DFT results

[HSE06 with spin-orbit coupling, on the junction's k-mesh] SiS2 (P42/mnm, No. 136), donors: 5, acceptors: 5, bias: 0.3, permittivity: 11.7: computed bandgap of the junction crystal including SOC = 0.84 eV